DFT results

compound & symmetry & functional & E_f [eV/atom] \\
\hline
tetragonal thallium gallium diselenide & I4/mcm, tetragonal & r²SCAN & -0.68 \\